We ran LAK on r2SCAN geometries on a Zn atom (bonded to 3 O; to 4 O without the defect; 1.54 Å from the defect) at an O vacancy (charge 0; the missing O was bonded to 2 Ga and 1 Zn; nearest metals Zn at 1.5 Å, Ga at 1.6 Å, Ga at 2.3 Å, Ga at 2.5 Å and Ga at 3.4 Å) in amorphous multicomponent oxide with In, Ga and Zn cations in a mole ratio of 2:1:1 (remark: such values missed their lab check; a learned potential made the glass) and found that its ⁶⁷Zn NQCC (C_Q) is -8.2 MHz.

We ran LAK on r2SCAN geometries on a Zn atom (bonded to 5 O; to 4 O without the defect; 3.75 Å from the defect) at an O vacancy holding one H (charge +1; as H on metal; the missing O was bonded to 2 In and 2 Zn; nearest metals In at 2.0 Å, Zn at 2.2 Å, Zn at 2.2 Å, In at 2.6 Å and Zn at 3.2 Å) in amorphous InGaZnO4 (remark: such values missed their lab check; a learned potential made the glass) and found that its ⁶⁷Zn NQCC (C_Q) is 22.2 MHz.

When a Zn atom (bonded to 5 O; 3.59 Å from the defect) at an O vacancy (charge +2; the missing O was bonded to 2 Ga and 1 Zn; nearest metals Ga at 2.1 Å, Zn at 2.4 Å, Zn at 3.1 Å, Ga at 3.2 Å and Zn at 3.5 Å) in amorphous multicomponent oxide with In, Ga and Zn cations in a mole ratio of 1:1:2 is calculated with LAK on r2SCAN geometries (remark: such values missed their lab check; a learned potential made the glass; the sign means little, as η is near 1), the ⁶⁷Zn NQCC (C_Q) is 19.0 MHz.

When a Zn atom (bonded to 5 O at 1.95 to 2.30 Å) in amorphous multicomponent oxide with In, Ga and Zn cations in a mole ratio of 5:1:6 (defect-free, quenched sample 2) is calculated with r2SCAN with semicore states (remark: such values missed their lab check; a learned potential made the glass), the ⁶⁷Zn NQCC (C_Q) is -15.3 MHz.